Calculated properties

crystal  case  functional  remark  Y 3d5/2 core ionization energy (relative to the vacuum level of the surface with no adsorbate, calibrated using one experimental peak) [eV]
uncovered (111) face of Y$_{2}$O$_{3}$ in its bixbyite form  surface Y atom (bonded to 5 O, and to Cl of the adsorbate; 1.3 Å below the adsorbate-free surface's top heavy atom; one of 2 alike) beside intact adsorbed MoO2Cl2, at a coverage of 0.52/nm²  r2SCAN ΔSCF on r2SCAN+rVV10 geometries  its lab check passed, but had no case like this; partly dissociated, with a bond stretched by over 18%; its calibration, in a metal, may not carry over; at best metastable, as a reacted form is lower; less sure for a transition metal in a compound  161.03